First-principles data

Crystal & Case & Theory & Remark & Result \\
\hline
amorphous Ta2O5 with 4.7 OH per nm² & reaction Ru(tmm)(CO)3 → Ru(tmm)(CO)2* + CO (Ru(tmm)(CO)3 = tricarbonyl(trimethylenemethane)ruthenium) at a full inhibitor layer of acetic acid (bound by AcOH + OH* → C2H3O2* + H2O; 3.9 per nm²), 1.27 nm² cell & r2SCAN+rVV10 & an unconfirmed saddle; one patch of a glass that a learned potential made; the reference layer relaxed to a lower form; the slab has a lower form & r‡(Ru–O) for the reacting atoms 2.73 angstrom; r‡(Ru–C) for the reacting atoms 2.90 angstrom \\
hydroxylated ZrO$_2$($\bar{1}$11) in the monoclinic phase, with 4.5 bridging OH/nm² & reaction Ru(tmm)(CO)3 → Ru(tmm)(CO)2* + CO (Ru(tmm)(CO)3 = tricarbonyl(trimethylenemethane)ruthenium) at a full inhibitor layer of (dimethylamino)trimethylsilane (bound by SiMe3(NMe2) + H* → SiC3H9* + C2H7N; 3.0 per nm²), less one molecule per cell,, 1.33 nm² cell & r2SCAN+rVV10 & an unconfirmed saddle & r‡(Ru–O) for the reacting atoms 2.82 angstrom; r‡(Ru–C) for the reacting atoms 2.89 angstrom \\
clean (100) surface of TiN & reaction RuO4 → RuO3* + O* at a full inhibitor layer of butylamine (bound by BuNH2 → C4H10N* + ½ H2; 5.6 per nm²), 1.78 nm² cell & r2SCAN+rVV10 & an unconfirmed saddle; other bonds change too; the inhibitors move aside, over an unknown barrier & r‡(Ru–O) for the reacting atoms 2.15 angstrom; r‡(Ru–Ti) for the reacting atoms 2.75 angstrom; r‡(O–Ti) for the reacting atoms 1.95 angstrom \\
bare Ru(0001) & reaction RuO4 → RuO3* + O* at a full inhibitor layer of HCOOH (bound by HCOOH → CHO2* + ½ H2; 7.6 per nm²), less one molecule per cell,, 1.57 nm² cell & r2SCAN+rVV10 & its electronic state is in doubt; the inhibitors move aside, over an unknown barrier & min of the two reacting Ru-O distances at the TS 1.95 angstrom; longer of the two reacting Ru-O distances at the TS 2.14 angstrom; reacting Ru–Ru distance in the transition state 2.70 angstrom \\
bare Pt(111) & reaction [C6H15O3Si]* + Ru(tmm)(CO)3 → [C6H15O3Si]Ru(tmm)(CO)2* + CO (Ru(tmm)(CO)3 = tricarbonyl(trimethylenemethane)ruthenium) at a full inhibitor layer of trimethoxy(propyl)silane (bound by Si(nPr)(OMe)3 → SiC6H15O3* + ½ H2; 1.8 per nm²), 1.67 nm² cell & r2SCAN+rVV10 & an unconfirmed saddle & r‡(Ru–O) for the reacting atoms 2.67 angstrom; r‡(Ru–C) for the reacting atoms 2.70 angstrom \\
clean Cu(111) & reaction RuO4 → RuO3* + O* at a full inhibitor layer of butanoic acid (bound by nPrCOOH → C4H7O2* + ½ H2; 6.1 per nm²), less one molecule per cell,, 1.48 nm² cell & r2SCAN+rVV10 & the inhibitors move aside, over an unknown barrier & r‡(Ru–O) for the reacting atoms 2.59 angstrom; r‡(Ru–Cu) for the reacting atoms 2.55 angstrom; r‡(O–Cu) for the reacting atoms 1.89 angstrom \\
methylated amorphous SiO$_2$ with 2.8 Si-CH$_3$/nm² and 1.4 OH/nm² (model of SiOCH) & reaction Ru(tmm)(CO)3 → Ru(tmm)(CO)2* + CO (Ru(tmm)(CO)3 = tricarbonyl(trimethylenemethane)ruthenium) at a full inhibitor layer of acetic acid (bound by AcOH + OH* → C2H3O2* + H2O; 0.7 per nm²), 1.45 nm² cell & r2SCAN+rVV10 & an unconfirmed saddle; one patch of a glass that a learned potential made; the slab may have a lower form & r‡(Ru–O) for the reacting atoms 2.71 angstrom; r‡(Ru–C) for the reacting atoms 2.79 angstrom \\
a-HfO$_2$ (6.7 OH/nm²) & reaction Ru(tmm)(CO)3 → Ru(tmm)(CO)2* + CO (Ru(tmm)(CO)3 = tricarbonyl(trimethylenemethane)ruthenium) at a full inhibitor layer of (dimethylamino)trimethylsilane (bound by SiMe3(NMe2) + H* → SiC3H9* + C2H7N; 2.5 per nm²), 1.19 nm² cell & r2SCAN+rVV10 & an unconfirmed saddle; one patch of a glass that a learned potential made & r‡(Ru–O) for the reacting atoms 2.79 angstrom; r‡(Ru–C) for the reacting atoms 2.38 angstrom \\
W native oxide, modeled as a-WO$_3$ with 4.1 OH/nm² & reaction Ru(tmm)(CO)3 → Ru(tmm)(CO)2* + CO (Ru(tmm)(CO)3 = tricarbonyl(trimethylenemethane)ruthenium) at a full inhibitor layer of (dimethylamino)trimethylsilane (bound by SiMe3(NMe2) + H* → SiC3H9* + C2H7N; 2.7 per nm²), less one molecule per cell,, 1.46 nm² cell & r2SCAN+rVV10 & an unconfirmed saddle; one patch of a glass that a learned potential made & r‡(Ru–O) for the reacting atoms 2.66 angstrom; r‡(Ru–C) for the reacting atoms 2.77 angstrom \\
disordered RuO2 layer on Ru(0001), with 3.8 OH per nm² (a model of ruthenium's native oxide) & reaction [C2H3O2]* + Ru(tmm)(CO)3 → [C2H3O2]Ru(tmm)(CO)2* + CO (Ru(tmm)(CO)3 = tricarbonyl(trimethylenemethane)ruthenium) at a full inhibitor layer of acetic acid (bound by AcOH + OH* → C2H3O2* + H2O; 3.8 per nm²), 1.57 nm² cell & r2SCAN+rVV10 & an unconfirmed saddle; one patch of a glass that a learned potential made & r‡(Ru–O) for the reacting atoms 2.65 angstrom; r‡(Ru–C) for the reacting atoms 2.72 angstrom \\
clean W(110) & reaction [C2H3O2]* + Ru(tmm)(CO)3 → [C2H3O2]Ru(tmm)(CO)2* + CO (Ru(tmm)(CO)3 = tricarbonyl(trimethylenemethane)ruthenium) at a full inhibitor layer of acetic acid (bound by AcOH → C2H3O2* + ½ H2; 7.4 per nm²), 1.48 nm² cell & r2SCAN+rVV10 & an unconfirmed saddle & r‡(Ru–O) for the reacting atoms 3.05 angstrom; r‡(Ru–C) for the reacting atoms 2.87 angstrom \\
amorphous Si$_3$N$_4$ surface with 4.3 NH$_2$ nm⁻² and 4.3 NH nm⁻² & reaction [C4H11O3Si]* + Ru(tmm)(CO)3 → [C4H11O3Si]Ru(tmm)(CO)2* + CO (Ru(tmm)(CO)3 = tricarbonyl(trimethylenemethane)ruthenium) at a full inhibitor layer of butyltrihydroxysilane (bound by Si(nBu)(OH)3 + NH2* → SiC4H11O3* + NH3; 3.4 per nm²), less one molecule per cell,, 1.16 nm² cell & r2SCAN+rVV10 & one patch of a glass that a learned potential made; the reference layer relaxed to a lower form; the slab has a lower form & r‡(Ru–O) for the reacting atoms 2.73 angstrom; r‡(Ru–C) for the reacting atoms 2.79 angstrom \\